crystal & system & theory & remark & defect level (+2/+1) above E$_V$ of a-HfO$_2$ [eV] \\
\hline
N_O defect near the interface between amorphous HfO$_2$ and the amorphous SiO$_2$ beneath it & 0.7 Å from interface 1 in a-HfO$_2$, coordinated by 1 Hf and 1 Si & HISS & one site in one model; not converged with the cell's size; the same calculation in HSE06 missed its lab check & 1.46 \\